| Crystal | Symmetry | Case | Functional | Remark | Result |
|---|---|---|---|---|---|
| RhPt6Au | P4/mmm | - | r2SCAN + SOC | - | orbital contribution to the Rh magnetic moment with spins oriented along the c axis -0.016 μ_B; orbital contribution to the Au magnetic moment with spins oriented along the c axis -0.003 μ_B; orbital magnetic moment of rhodium with spins along [110] 0.028 μ_B; orbital magnetic moment of gold with spins along [110] -0.002 μ_B |
| Fe2Co3Ni2 | C2/m | - | r2SCAN + SOC | - | Fe orbital magnetic moment (spin quantization axis along [1 0 −0.37]) 0.060 μ_B; Ni orbital magnetic moment (spin quantization axis along [1 0 −0.37]) 0.051 μ_B; Fe orbital magnetic moment (spin quantization axis along b) 0.054 μ_B |
| YHfSn | P4/nmm | - | r²SCAN | - | elastic constant C11 123 GPa; elastic constant C12 80.0 GPa; elastic constant C13 42.9 GPa; elastic constant C33 162 GPa; elastic constant C44 42.3 GPa; elastic constant C66 61.7 GPa |
| CaAl2Si2-type BaCd2As2 | - | Mn(Cd), optimal growth conditions for forming the defect | r2SCAN+rVV10 with HSE06 band edges | - | defect formation energy with EF halfway between the VBM and CBM 0.31 eV |
| Bi6TeO12 | R-3 | interstitial Bi, in the growth that favours it most | r2SCAN+rVV10 with HSE06 band edges | further charges may be stable | charge-state +3 formation energy (EF at the VB maximum) -1.13 eV |
| YCo2 | P6/mmm | - | r2SCAN + SOC | - | MCA constant -0.55 MJ/m³; magnetic anisotropy energy (MAE) -0.090 meV per magnetic atom |
| ZnTaO3F | P-1 | W(Ta) | r2SCAN with HSE06 band edges | - | (+/0) CTL above the VBM 4.26 eV; (+/0) CTL below the CBM 1.71 eV; (0/−) CTL above the VBM 5.09 eV; (0/−) CTL below the CBM 0.89 eV; (−/3−) CTL above the VBM 5.78 eV; (−/3−) CTL below the CBM 0.20 eV |
| Ca4NiO6 | R-3c | Mn(Ni), host decomposition products as atomic reservoirs | r2SCAN with HSE06 band edges | further charges may be stable | defect formation energy with EF halfway between the VBM and CBM 0.16 eV |
| P-3m1 Sb2Te(0001)/F-43m BAs(111)B interface | - | - | r2SCAN+rVV10 | this method failed a lab check: work of separation | work of separation (WoS) 0.58 J/m^2 |
| Ra3Fe2O8 | R-3m | - | r2SCAN + SOC | - | MCA constant -0.078 MJ/m³; magnetic anisotropy energy (MAE) -0.053 meV per magnetic atom |
| zinc tantalate | P4_2/mnm | W(Ta) | r2SCAN with HSE06 band edges | - | (+/0) CTL above the VBM 3.37 eV; (+/0) CTL below the CBM 1.10 eV; (0/−) CTL above the VBM 3.61 eV; (0/−) CTL below the CBM 0.86 eV; (−/2−) CTL above the VBM 3.93 eV; (−/2−) CTL below the CBM 0.54 eV |
| Fe3Ni2Rh2 | C2/m | - | r2SCAN + SOC | - | MCA constant 0.40 MJ/m³; magnetic anisotropy energy (MAE) 0.044 meV per magnetic atom; anisotropy field 0.61 T; dimensionless magnetic hardness (κ) 0.43; theoretical (BH)_max 511 kJ/m³ |